Task: estimate the DFT-PBE result for In5Sn [C2/m].
Answer: calculated band gap 0.00 eV

Task: estimate the GLLB-SC result for Si<sub>2</sub>GeO<sub>6</sub> [C222] (+2.4% biaxial strain parallel to (100)).
Answer: calculated band gap 7.33 eV

Q: What does mBJ give for AgMgCaN [F-43m] (remark: doubtful: the gap is so narrow that the bands may be crossed or inverted)?
A: The calculated band gap is 0.03 eV.

Q: What does PBE0@PBE give for baddeleyite-type hafnium oxide?
A: The calculated band gap is 6.59 eV.
Experimentally, it has a band gap of 6.0 eV (monoclinic, approximate).